Computed values

Compound, Symmetry, Functional, Result
RaV2F6, P63/mmc, r2SCAN+U, formation energy per atom -3.31 eV/atom
Zr6Ag5, I4/mmm, r2SCAN, crystallographic density Dx 7.98 g/cm³; E_compound − E_competing phases 35 meV per atom; cohesive energy per atom 4.49 eV/atom; N(EF) 0.49 per eV per atom